Calculations on the recoil ejection of HfBr from the surface of reconstruction of clean monoclinic HfO₂(001) in which 2 Br were then put in place of O at 0.9 per nm² (kick along the outward normal to the group HfBr as a whole with ligands that it shared with its neighbours, which has 4 Hf-O and 1 Hf-Br bonds to the surface and whose Hf lies 1.93 Å below the highest atom, 1.06 nm² cell at 0 K, one trajectory after a recoil of 22.05 eV, the departing fragment being the kicked atoms with any ligands that hung on them, less any that have broken away) with r²SCAN molecular dynamics yield an E⊥ of the departing fragment at 118.91 fs of 5.90 eV, an E⊥ of the departing fragment at 142.34 fs of 4.42 eV, an E⊥ of the departing fragment at 175.34 fs of 3.02 eV, an E⊥ of the departing fragment at 211.34 fs of 2.19 eV and an E⊥ of the departing fragment at 250.34 fs of 2.26 eV.